Computed values

formula	system	theory	remark	transition level below conduction band (+1/-1, between each charge's most stable site, counting only the hydride at -1) [eV]	transition level below conduction band (+1/-1, between each charge's most stable site) [eV]
interstitial hydrogen in amorphous InGaZnO4 quenched at 3 K/ps	sample #8, 168 atoms	DD-PBE0	a learned potential made the glass; not checked against measurements	-0.40	-0.38